Calculated properties

Task: estimate the DFT (PBEsol) result for 2H-copper scandium oxide in P63/mmc, #194 (-1% biaxial strain in the (0001) plane).
Answer: CBM effective mass 1.03 mₑ

Q: What does DFT (PBE) give for SnSi2O6 in C222?
A: The CBM effective mass is 0.65 mₑ.

Task: estimate the DFT (PBE) result for Ge2O8SiSn in P2/m, #10 (+2.25% shear strain between [001] and [010]).
Answer: CBM effective mass 0.24 mₑ

Task: estimate the DFT (PBEsol) result for ScNbO4 (scandium orthoniobate) in P-4m2, #115 (remark: doubtful).
Answer: CBM effective mass 0.60 mₑ

Q: What does AM05 give for Cd2O6SiSn in R3, #146 (-2.4% biaxial strain in the (10-10) plane)?
A: The CBM effective mass is 0.22 mₑ.

Q: What does DFT (PBE) give for MgSiO3 (magnesium metasilicate) in R32, #155 (+2.4% uniaxial strain along [1-100], other dimensions held)?
A: The CBM effective mass is 0.37 mₑ.

Task: estimate the DFT (PBE) result for BInN2 in P3m1, #156.
Answer: CBM effective mass 0.16 mₑ

Q: What does DFT (PBE) give for Ge3Sc2Se3Te3 in C2/m, #12 (-0.8% uniaxial strain along [001]) (remark: doubtful: the gap is so narrow that the bands may be inverted)?
A: The CBM effective mass is 0.59 mₑ.